We ran r²SCAN on a Ga atom (bonded to 4 O; 3.42 Å from the defect) at an O vacancy holding one H (charge +1; as H on metal; the missing O was bonded to 2 In and 1 Zn; nearest metals In at 2.1 Å, In at 2.1 Å, Zn at 2.3 Å, Ga at 2.9 Å and Zn at 3.1 Å) in InGaZnO4 in the amorphous state (remark: not checked against measurements; a learned potential made the glass; the structure isn't a minimum in HSE06; without the cell's charged background, about 0.2 eV higher per unit of positive charge; with the core hole its sign may differ) and found that its initial-state Ga 1s binding-energy shift (relative to its element's mean in the defect-free film) is 0.56 eV and its initial-state Ga 1s binding-energy shift (relative to the same atom without the defect) is 0.00 eV.